formula & space group & theory & bulk modulus B [GPa] \\
\hline
MnSc$_4$S$_7$ & Cm & r²SCAN & 86 \\
Ti$_3$InO & Pm-3m & r²SCAN & 138 \\
ordered Cd$_{0.2}$Zn$_{0.8}$Te & I-4m2 & r²SCAN+rVV10 & 50 \\
Ga2S & P-3m1 & r²SCAN+rVV10 & 53 \\
Li2MoBr6 & R-3 & r²SCAN+U+rVV10 & 18 \\
Zr$_2$AsS & R3m & r²SCAN & 129 \\
ZrCu$_3$ & Pmmn & r²SCAN & 144 \\
RbCu$_5$V$_3$O$_{13}$ & P-1 & r²SCAN+U & 92 \\
NaSrCu & Cmcm & r²SCAN & 15 \\
Li$_2$ZrTeO$_6$ & R3 & r²SCAN & 134 \\
MgBe$_2$Se$_3$ & Cc & r²SCAN+rVV10 & 69 \\
Pb$_2$Bi$_2$O$_2$S$_3$ & C2/m & r²SCAN+rVV10 & 48 \\
LuPdGa & Pnma & r²SCAN+rVV10 & 117 \\
MgAg6Sn & Pmm2 & r²SCAN & 88 \\
ZrTaC$_2$ & I4$_1$/amd & r²SCAN & 284 \\
CrB-type HfAl & - & GGA-PBEsol & 123 \\